Simulation summary

r2SCAN meta-GGA predicts that AcGe2Ir3 in P6/mmm, hexagonal has an electrons per atom (filled shells, Ge 4s) of 1.3, a band centre from the Fermi level (filled shells, Ge 4s) of -10.07 eV, an electrons per atom (filled shells, Ge 4p) of 2.7 and a band centre from the Fermi level (filled shells, Ge 4p) of -4.63 eV.
r2SCAN meta-GGA predicts that Ni7AlSi2 in I4/mmm has an electrons per atom (filled shells, Ni 3d) of 8.9, a band centre from the Fermi level (filled shells, Ni 3d) of -2.17 eV, an electrons per atom (filled shells, Al 3p) of 2.5, a band centre from the Fermi level (filled shells, Al 3p) of -3.99 eV, an electrons per atom (filled shells, Si 3p) of 3.1 and a band centre from the Fermi level (filled shells, Si 3p) of -4.47 eV.
r2SCAN meta-GGA predicts that Sr2Ni3IrSb4 in P-4m2 has an electrons per atom (filled shells, Sb 5p) of 3.8 and a band centre from the Fermi level (filled shells, Sb 5p) of -3.73 eV.
r2SCAN+rVV10 gives C4H20FO4P in I4_1/a, tetragonal an electrons per atom (filled shells, O 2p) of 5.1, a band centre from the valence band top (filled shells, O 2p) of -2.20 eV, an electrons per atom (filled shells, F 2p) of 5.7 and a band centre from the valence band top (filled shells, F 2p) of -1.01 eV.